{"formula": "IrAl3", "sg": "P63/mmc, No. 194", "case": "structure optimized with r2SCAN", "xc": "LAK + Boltzmann transport with a constant mean free path", "remark": "the same calculation in r2SCAN missed its lab check; a component's sign depends on the scattering that is assumed", "ordinary weak-field Hall coefficient at 295 K (negative if electron-like) (field along a) [×10⁻¹⁰ m³/C]": -2.30, "ordinary weak-field Hall coefficient at 295 K (negative if electron-like) (field along c) [×10⁻¹⁰ m³/C]": 10.4, "ordinary weak-field Hall coefficient at 295 K (negative if electron-like) (averaged over directions) [×10⁻¹⁰ m³/C]": 1.93}